- MgCoMn3O8 (space group C2/m): HSE06 calculated minimum direct band gap 3.08 eV